DFT results

## zincospiroffite (Zn2Te3O8), point defect C_{O}, 8f site at (0.24, 0.52, 0.46), most favorable growth conditions for the defect
r²SCAN with HSE06 band edges results
ΔEf(q = +4) with the Fermi energy at the VBM: -2.51 eV
ΔEf(q = +3) with the Fermi energy at the VBM: -0.36 eV

## calcium selenogallate (CaGa2Se4) (I422), point defect Ca_{Ga}
r²SCAN+rVV10 with HSE06 band edges results
(0/-) acceptor level above the valence band: 1.25 eV
(0/-) acceptor level below the conduction band: 1.37 eV

## scheelite-type yttrium orthovanadate, point defect Cl_{O}, at the allowed chemical potentials that minimize its formation energy
r²SCAN with HSE06 band edges results
remark: further charges may be stable
E_form (EF at midgap): 0.89 eV

## orthorhombic PbCl2(101) with a hexagonal MoTe2(0001) overlayer
r²SCAN+rVV10 with HSE06 band edges results
remark: this method missed its lab check
electron barrier from PbCl2 into MoTe2: -0.64 eV

## trigonal GeO2(10-10) with a trigonal Si3N4(10-10) overlayer
r²SCAN+rVV10 with HSE06 band edges results
hole barrier from Si3N4 into GeO2: 1.98 eV
electron barrier from GeO2 into Si3N4: 2.69 eV

## Co2VS3 (P21/m)
r2SCAN results
AFM–PM transition temperature TN: 253 K
paramagnetic Curie temperature θp: -410 K
maximum spin-wave velocity: 15 km s⁻¹
magnon velocity (minimum): 6.5 km s⁻¹

## Mg2Al3VS8 (R-3m)
r²SCAN + spin-orbit coupling results
V orbital magnetic moment (spin quantization axis along [−0.06 −0.11 1]): -0.034 Bohr magnetons

## Mg2CrWO6 (P1)
r²SCAN+U results
one-dimensional rms displacement of Mg atoms at 298 K: 0.071 Å
one-dimensional rms displacement of Cr atoms at 298 K: 0.054 Å
one-dimensional rms displacement of W atoms at 298 K: 0.051 Å
one-dimensional rms displacement of O atoms at 298 K: 0.069 Å

## Ag2IrF6 (C2/m)
r2SCAN results
calculated E_gap with SO coupling: 0.56 eV

## VMn4Al3 (P4/mmm)
r²SCAN + spin-orbit coupling results
magnetic anisotropy constant K: -0.19 MJ/m³
E_MCA: -0.027 meV per magnetic atom

## tetragonal Pb2ZrTiO6(110) [perovskite (100)] with an orthorhombic FeP2(101) overlayer
r²SCAN+rVV10 with HSE06 band edges results
remark: this method missed its lab check
electron barrier from Pb2ZrTiO6 into FeP2: -0.12 eV

## GaN–In0.3125Al0.4375Ga0.25N heterointerface, (0001) orientation, at the in-plane lattice constant of ZnO
HSE06 + spin-orbit coupling results
electron barrier from GaN into In0.3125Al0.4375Ga0.25N: -0.315 eV